Calculated properties

Formula	Space group	Functional	Result
LiAg₂Br₃	Cc, no. 9	r2SCAN+rVV10	me* (DOS) 0.32 m_e; CB effective density of states at room temperature 4.6e+18 cm^-3; CB1–CB2 separation 1.95 eV; hole effective mass 1.9 m_e; density of states effective mass of holes 2.0 m_e; effective DOS Nv (T = 300 K) 7.3e+19 cm^-3
GdRhTe	F-43m	r2SCAN meta-GGA	me* (DOS) 0.14 m_e; CB effective density of states at room temperature 1.3e+18 cm^-3; ΔE to next CB (same spin) 0.71 eV; spin splitting between the conduction band edges 0.34 eV; hole effective mass 0.26 m_e; density of states effective mass of holes 0.50 m_e
CsAgBr₆	P1̄, no. 2	r2SCAN+rVV10	me* (DOS) 1.2 m_e; CB effective density of states at room temperature 3.5e+19 cm^-3; CB1–CB2 separation 2.06 eV; hole effective mass 2.2 m_e; density of states effective mass of holes 4.5 m_e; effective DOS Nv (T = 300 K) 2.4e+20 cm^-3
V(OH)F	P2₁2₁2₁, no. 19	r2SCAN+U	me* (DOS) 0.51 m_e; CB effective density of states at room temperature 9.3e+18 cm^-3; ΔE to next CB (same spin) 1.04 eV; hole effective mass 44 m_e; density of states effective mass of holes 39 m_e; effective DOS Nv (T = 300 K) 6.1e+21 cm^-3
SrCa₂ZnO₄	Cmcm, no. 63	r2SCAN meta-GGA	me* (DOS) 0.42 m_e; CB effective density of states at room temperature 6.9e+18 cm^-3; CB1–CB2 separation 0.90 eV; hole effective mass 2.6 m_e; density of states effective mass of holes 3.5 m_e; effective DOS Nv (T = 300 K) 1.7e+20 cm^-3
MgMn₂(PO₄)₂	Amm2, no. 38	r2SCAN+U	me* (DOS) 0.47 m_e; CB effective density of states at room temperature 8e+18 cm^-3; ΔE to next CB (same spin) 1.23 eV; hole effective mass 6.3 m_e; density of states effective mass of holes 12 m_e; effective DOS Nv (T = 300 K) 1e+21 cm^-3
PrNd4N5	I4	r2SCAN meta-GGA	me* (DOS) 0.18 m_e; CB effective density of states at room temperature 1.9e+18 cm^-3; CB1–CB2 separation 1.30 eV; hole effective mass 0.54 m_e; density of states effective mass of holes 1.5 m_e; effective DOS Nv (T = 300 K) 4.7e+19 cm^-3
Rb₂Li₂ZrS₄	C2/m, no. 12	r2SCAN meta-GGA	me* (DOS) 1.8 m_e; CB effective density of states at room temperature 5.9e+19 cm^-3; CB1–CB2 separation 1.21 eV; hole effective mass 1.0 m_e; density of states effective mass of holes 2.3 m_e; effective DOS Nv (T = 300 K) 8.5e+19 cm^-3
Er5C2Br9	P21/c	r2SCAN+rVV10	me* (DOS) 6.9 m_e; CB effective density of states at room temperature 4.5e+20 cm^-3; CB1–CB2 separation 0.00 eV; hole effective mass 14 m_e; density of states effective mass of holes 8.5 m_e; effective DOS Nv (T = 300 K) 6.2e+20 cm^-3
AgMgBr₃	P3̄1m, no. 162	r2SCAN+rVV10	me* (DOS) 0.34 m_e; CB effective density of states at room temperature 4.9e+18 cm^-3; CB1–CB2 separation 1.33 eV; hole effective mass 1.7 m_e; density of states effective mass of holes 4.3 m_e; effective DOS Nv (T = 300 K) 2.3e+20 cm^-3
CuCd₂InS₄	I4̄2m, no. 121	r2SCAN meta-GGA	me* (DOS) 0.12 m_e; CB effective density of states at room temperature 1e+18 cm^-3; CB1–CB2 separation 2.06 eV; hole effective mass 1.3 m_e; density of states effective mass of holes 1.6 m_e; effective DOS Nv (T = 300 K) 5.3e+19 cm^-3
C₁₇H₁₅NO	P1̄, no. 2	r2SCAN+rVV10	me* (DOS) 5.2 m_e; CB effective density of states at room temperature 3e+20 cm^-3; CB1–CB2 separation 0.11 eV; hole effective mass 13 m_e; density of states effective mass of holes 9.5 m_e; effective DOS Nv (T = 300 K) 7.3e+20 cm^-3
Ca₂CrTaO₆	I4/m, no. 87	r2SCAN+U	me* (DOS) 1.7 m_e; CB effective density of states at room temperature 5.7e+19 cm^-3; ΔE to next CB (same spin) 0.22 eV; hole effective mass 5.4 m_e; density of states effective mass of holes 9.4 m_e; effective DOS Nv (T = 300 K) 7.2e+20 cm^-3
Eu₆PoO₁₂	R3̄, no. 148	r2SCAN meta-GGA	me* (DOS) 3.5 m_e; CB effective density of states at room temperature 1.6e+20 cm^-3; ΔE to next CB (same spin) 0.08 eV; spin splitting between the conduction band edges 0.67 eV; hole effective mass 5.1 m_e; density of states effective mass of holes 5.2 m_e
C₁₁H₁₂O₇S	P2₁/m, no. 11	r2SCAN+rVV10	me* (DOS) 2.9 m_e; CB effective density of states at room temperature 1.2e+20 cm^-3; CB1–CB2 separation 0.37 eV; hole effective mass 41 m_e; density of states effective mass of holes 21 m_e; effective DOS Nv (T = 300 K) 2.4e+21 cm^-3
Sb₂O₂BrCl	P4mm, no. 99	r2SCAN+rVV10	me* (DOS) 0.42 m_e; CB effective density of states at room temperature 6.9e+18 cm^-3; CB1–CB2 separation 0.37 eV; hole effective mass 0.92 m_e; density of states effective mass of holes 3.0 m_e; effective DOS Nv (T = 300 K) 1.3e+20 cm^-3
BaYBO₄	P2₁/m, no. 11	r2SCAN meta-GGA	me* (DOS) 2.0 m_e; CB effective density of states at room temperature 7e+19 cm^-3; CB1–CB2 separation 0.16 eV; hole effective mass 2.6 m_e; density of states effective mass of holes 6.1 m_e; effective DOS Nv (T = 300 K) 3.8e+20 cm^-3
Na₄TlF₅	C2/m, no. 12	r2SCAN meta-GGA	me* (DOS) 6.0 m_e; CB effective density of states at room temperature 3.7e+20 cm^-3; CB1–CB2 separation 3.07 eV; hole effective mass 2.5 m_e; density of states effective mass of holes 9.8 m_e; effective DOS Nv (T = 300 K) 7.6e+20 cm^-3
K₂AgVCl₆	I4/m, no. 87	r2SCAN+U+rVV10	me* (DOS) 14 m_e; CB effective density of states at room temperature 1.2e+21 cm^-3; ΔE to next CB (same spin) 0.82 eV; hole effective mass 5.8 m_e; density of states effective mass of holes 6.0 m_e; effective DOS Nv (T = 300 K) 3.7e+20 cm^-3
C15H15NO	P21	r2SCAN+rVV10	me* (DOS) 4.2 m_e; CB effective density of states at room temperature 2.1e+20 cm^-3; CB1–CB2 separation 0.00 eV; hole effective mass 13 m_e; density of states effective mass of holes 12 m_e; effective DOS Nv (T = 300 K) 1e+21 cm^-3
beta-NiB₄O₇	-	r2SCAN+U	me* (DOS) 28 m_e; CB effective density of states at room temperature 3.8e+21 cm^-3; ΔE to next CB (same spin) 0.00 eV; hole effective mass 2.1 m_e; density of states effective mass of holes 3.2 m_e; effective DOS Nv (T = 300 K) 1.4e+20 cm^-3
Sr₂AlVO₆	Fm3̄m, no. 225	r2SCAN meta-GGA	me* (DOS) 4.7 m_e; CB effective density of states at room temperature 2.6e+20 cm^-3; CB1–CB2 separation 0.16 eV; hole effective mass 1.8 m_e; density of states effective mass of holes 4.9 m_e; effective DOS Nv (T = 300 K) 2.7e+20 cm^-3
NaH₃F₄	R3̄c, no. 167	r2SCAN meta-GGA	me* (DOS) 0.60 m_e; CB effective density of states at room temperature 1.2e+19 cm^-3; CB1–CB2 separation 4.68 eV; hole effective mass 5.6 m_e; density of states effective mass of holes 5.3 m_e; effective DOS Nv (T = 300 K) 3e+20 cm^-3
Li₂Hg₂TeO₆	C2/m, no. 12	r2SCAN meta-GGA	me* (DOS) 0.70 m_e; CB effective density of states at room temperature 1.5e+19 cm^-3; CB1–CB2 separation 2.88 eV; hole effective mass 3.1 m_e; density of states effective mass of holes 6.8 m_e; effective DOS Nv (T = 300 K) 4.5e+20 cm^-3
Ba₃SrS₄	P4/mmm, no. 123	r2SCAN+rVV10	me* (DOS) 0.75 m_e; CB effective density of states at room temperature 1.6e+19 cm^-3; CB1–CB2 separation 0.00 eV; hole effective mass 0.92 m_e; density of states effective mass of holes 2.8 m_e; effective DOS Nv (T = 300 K) 1.2e+20 cm^-3
CaAgF₅	P1̄, no. 2	r2SCAN meta-GGA	me* (DOS) 12 m_e; CB effective density of states at room temperature 1.1e+21 cm^-3; CB1–CB2 separation 0.18 eV; hole effective mass 41 m_e; density of states effective mass of holes 22 m_e; effective DOS Nv (T = 300 K) 2.6e+21 cm^-3
Rb₂Cd₂PoO₆	C2/m, no. 12	r2SCAN meta-GGA	me* (DOS) 0.49 m_e; CB effective density of states at room temperature 8.7e+18 cm^-3; CB1–CB2 separation 3.04 eV; hole effective mass 5.6 m_e; density of states effective mass of holes 11 m_e; effective DOS Nv (T = 300 K) 9.7e+20 cm^-3
C₁₀H₂₄N₂O₂	P2₁, no. 4	r2SCAN+rVV10	me* (DOS) 2.5 m_e; CB effective density of states at room temperature 1e+20 cm^-3; CB1–CB2 separation 0.50 eV; hole effective mass 27 m_e; density of states effective mass of holes 22 m_e; effective DOS Nv (T = 300 K) 2.5e+21 cm^-3
Sr₈MgMn₆O₂₀	P1, no. 1	r2SCAN+U	me* (DOS) 6.1 m_e; CB effective density of states at room temperature 3.8e+20 cm^-3; ΔE to next CB (same spin) 0.07 eV; density of states effective mass of holes 14 m_e; effective DOS Nv (T = 300 K) 1.3e+21 cm^-3; separation of the two highest valence bands in the VBM spin channel 0.20 eV
CsTcH2F8	P-1	r2SCAN meta-GGA	me* (DOS) 20 m_e; CB effective density of states at room temperature 2.2e+21 cm^-3; ΔE to next CB (same spin) 3.85 eV; spin splitting between the conduction band edges 0.88 eV; hole effective mass 47 m_e; density of states effective mass of holes 18 m_e
Sr₂CaTeO₆	Fm3̄m, no. 225	r2SCAN meta-GGA	me* (DOS) 0.43 m_e; CB effective density of states at room temperature 7.2e+18 cm^-3; CB1–CB2 separation 1.37 eV; hole effective mass 2.3 m_e; density of states effective mass of holes 6.6 m_e; effective DOS Nv (T = 300 K) 4.2e+20 cm^-3
Rb2MnNp2S6	C2/m	r2SCAN+rVV10	me* (DOS) 20 m_e; CB effective density of states at room temperature 2.2e+21 cm^-3; ΔE to next CB (same spin) 0.01 eV; hole effective mass 29 m_e; density of states effective mass of holes 11 m_e; effective DOS Nv (T = 300 K) 9.4e+20 cm^-3